{"formula": "Li4ClF3", "sg": "Pm-3m", "xc": "AM05", "remark": "doubtful: it includes the strain energy of another functional's geometry", "energy relative to the composition-weighted average of LiF and LiCl in their Fm-3m forms [meV/atom]": 155.9}
{"formula": "(100)-oriented Pt3W surface", "sg": "#139", "case": "7.8-Å-thick slab", "xc": "DFT-PBE", "surface formation energy [J/m^2]": 2.22}
{"formula": "(001)-oriented PtZrSi surface", "sg": "#62", "case": "15.2-Å-thick slab", "xc": "PW91", "electron affinity [eV]": 3.54}
{"formula": "Na2S", "case": "(111) film, about 11 Å thick, with K for the outermost Na", "xc": "DFT-PBEsol", "ionization potential (IP) [eV]": 2.36}